Calculated properties

Pb2Ti4O9F2 in C2/m, +2% biaxial strain in the (010) plane | DFT (r2SCAN) | cell volume per atom: 12.8 Å^3/atom
CaCo2Ga2 in I4/mmm | hybrid DFT (HSE06) | lowest zone-center optical phonon frequency (negative if imaginary): 121.3 cm-1
As1 Cs2 Mg4 Rb2 Sb3 in I4mm, tetragonal, on the lattice of Cs2K2Mg4Sb3As | HISS | bulk elastic modulus: 23 GPa
Co4 Ga1 Pt4 in I4/mmm, tetragonal | DFT-PBEsol (remark: without LO-TO splitting) | highest optical phonon frequency at Γ: 252 cm-1